DFT results

Formula	Symmetry	Theory	Remark	ΔEf [eV/atom]
Ba3SrBiSb	Imm2	SevenNet-0 (machine-learned potential)	-	-0.92
pyrite-type PtP2	Pa-3, #205	PBEsol	-	-0.77
HfZrTi2O8	Pm	RPBE	-	-3.10
Si2As2O	Cmc2_1, #36	PBE	doubtful: it includes the strain energy of another functional's geometry	-0.65